Task: estimate the DFT-r2SCAN result for an As substitutional on Mg in hexagonal B2Mg (substituted fraction x = 1/18) (remark: doubtful).
Answer: substitution energy 2.74 eV

Task: estimate the r2SCAN+SOC result for a Zn substitutional on Ga in GaSi2Ta5 in Fmmm, No. 69 (substituted fraction x = 1/4) (remark: doubtful: it includes the strain energy of another functional's geometry).
Answer: substitution energy 0.91 eV

Q: What does SOGGA give for Hf substituting for Cu (site 1 of 2) in kesterite Cu2ZnSnSe4 in I-4 (1 in 10) (remark: doubtful: it includes the strain energy of another functional's geometry)?
A: The substitution energy is 0.03 eV.

Task: estimate the DFT-HSE06 result for a Pt substitutional on Pb (site 2 of 2) in O4Pb3 in Pbam, No. 55 (substituted fraction x = 1/12).
Answer: substitution energy 2.00 eV